{"formula": "bare monoclinic ZrO2(-111)", "case": "S atom (bonded to 2 H, and to Zr of the surface; donating an H bond to O) of intact adsorbed H2S, coverage 0.75 per nm²", "xc": "r2SCAN+rVV10", "remark": "at best metastable, as a reacted form is lower", "smallest bond length d(S–H) [Å]": 1.35, "d_max(S–H) [Å]": 1.38, "adsorbate–surface S–Zr bond length [Å]": 2.85, "donated H-bond length (H···O) [Å]": 1.84, "vertical distance above the highest heavy atom of the adsorbate-free surface [Å]": 1.6}